Simulation summary

Q: What does r2SCAN+rVV10 give for PtC<sub>6</sub>N<sub>4</sub>H<sub>12</sub>Cl<sub>2</sub> (#2)?
A: The electron effective mass m<sub>e</sub>* (11° off the b-axis) is 2.7 m_0 and the m<sub>e</sub>* (7° from [10−1]) is 12 m_0.

Q: What does DFT-r2SCAN give for W<sub>7</sub>Ta (#166)?
A: The L* (CIELAB colour) is 79, the color coordinate a* is 1, the CIELAB b* is 3 and the C*<sub>ab</sub> is 3.